Simulation summary

ordered Mg$_{0.75}$Zn$_{0.25}$O in P-43m, interstitial zinc, in the growth that favours it most; r2SCAN with HSE06 band edges; defect formation energy at the valence band maximum (q = +2): -2.70 eV
Ba$_3$Sc$_4$O$_9$ in R-3m, scandium-on-barium antisite defect, site 6c at 0 0 0.42, in the growth that favours it most; r2SCAN with HSE06 band edges; defect formation energy at the valence band maximum (q = +1): -2.48 eV; defect formation energy at the valence band maximum (q = 0): 1.51 eV; defect formation energy at the valence band maximum (q = -1): 6.10 eV
BaB$_2$Se$_6$ in Cmce, arsenic at the selenium position, site 16g at 0.21 0.19 0.59, in the growth that favours it most; r2SCAN with HSE06 band edges; defect formation energy at the valence band maximum (q = +1): 0.66 eV; defect formation energy at the valence band maximum (q = 0): 1.40 eV; defect formation energy at the valence band maximum (q = -1): 2.55 eV
Mg2CdS3 in Fdd2, Al on Mg's site, site 8a at 0 0 0, in the growth that favours it most; r2SCAN with HSE06 band edges; energy of defect formation with the Fermi level at the gap centre: -0.62 eV